## trigonal Nb4CN3 (P-3m1), +1.5% uniaxial strain along [0001], other dimensions held
SevenNet-0 (machine-learned potential) results
strain-induced change in total energy: 3.751 meV/atom
σ_uniaxial (tensile > 0): 6.817 GPa

## orthorhombic ThPd (Pnma), +1% biaxial strain in the (001) plane
SevenNet-0 (machine-learned potential) results
strain-induced change in total energy: 0.586 meV/atom
average in-plane stress (tensile positive): 0.210 GPa

## rhombohedral Al2PAs (R3m), -2.4% biaxial strain in the (0001) plane
GGA-PBEsol results
strain-induced change in total energy: 14.10 meV/atom
average in-plane stress (tensile positive): -4.420 GPa

## tetragonal KCdSb (P4/nmm), +0.75% uniaxial strain along [110]
GGA-PBEsol results
strain-induced change in total energy: 0.183 meV/atom
σ_uniaxial (tensile > 0): 0.254 GPa